H-terminated Si(110) (one H per surface Si atom), one impact of a neutral 25 eV Ar atom, incident along the normal, aimed at a point 0.1 Å from the highest Si atom, on a line that passes 0.91 Å from H 1.2 Å above the top and 0.10 Å from Si at the top, slab at 0 K | r2SCAN molecular dynamics (remark: one trajectory, not a mean) | total kinetic energy of the atoms remaining at the end of the 381 fs trajectory: 6.58 eV | net potential energy gained by the end of the 381 fs simulation: 12.89 eV | energy extracted by the damping forces emulating the rest of the solid over the whole 381 fs run: 4.51 eV
rearranged form of amorphous Si3N4 with NH2 and NH, one impact of a neutral 35 eV Ar atom, incident along the normal, on a line that passes 1.12 Å from N 4.2 Å below the top and 0.41 Å from Si 5.2 Å below the top, slab at 0 K | r2SCAN molecular dynamics (remark: one trajectory, not a mean; a learned potential made the glass) | total kinetic energy of the atoms remaining at the end of the 326 fs trajectory: 6.48 eV | net potential energy gained by the end of the 326 fs simulation: 6.98 eV | energy extracted by the damping forces emulating the rest of the solid over the whole 326 fs run: 19.17 eV